Calculations on a Ru2CoAl3(1 0 0) slab in P4/nmm (film thickness 10.4 Å) with HISS yield an electron work function of 4.82 eV.
With PBEsol, we obtain for the (100) surface of Fe8Pt in I4/mmm (8.6 Å film) an electron work function of 4.10 eV.